First-principles data

At the PBE with spin-orbit coupling, by independent particles and with the shift to HSE06's gap, at 589 nm level, Ba2BiTaO6 in #148 (gap: HSE06, wavelength: 589, thickness: 500) shows a n(589 nm) with SOC (for ħω < direct E_g) of 2.43 and a birefringence Δn at 589 nm for a photon energy below the direct gap with spin-orbit coupling included of 0.019.